Relaxed structures from a DFT study of the gas-phase abstraction Al(C2H5)3 + O → Al(C2H4)(C2H5)2 + OH

They can include metastable forms and fragments. Learned potentials proposed many of the starting structures.

The products' complex (1 Al, 6 C, 15 H and 1 O atoms, triplet), relaxed in ωB97X-D3(BJ):
23
pbc="F F F"
Al 0.516 0.175 0.349
C 2.346 -0.635 0.191
H 2.342 -1.621 -0.292
H 3.067 0.075 -0.232
C 2.153 -0.601 1.636
H 1.831 -1.496 2.177
H -0.262 2.397 0.611
H 2.557 0.224 2.23
C 0.012 0.405 -2.254
H -0.178 -0.67 -2.348
H 1.053 0.732 -2.345
C -1.091 1.379 -2.481
H -0.831 2.375 -2.092
H -1.299 1.493 -3.563
H -2.031 1.047 -2.012
C -1.106 -0.907 0.565
H -1.908 -0.531 -0.094
H -0.895 -1.935 0.215
C -1.607 -0.945 2.02
H -2.51 -1.568 2.141
H -0.841 -1.347 2.703
H -1.859 0.064 2.388
O 0.541 1.89 0.485
